First-principles data

At the rVV10 level, triclinic As2SO (P-1, #2) (remark: doubtful: the cell and its end members may not have kept one structure) shows a ΔH_mix relative to AsS (C2/m) and AsO (C2/m) of 31.66 meV per atom.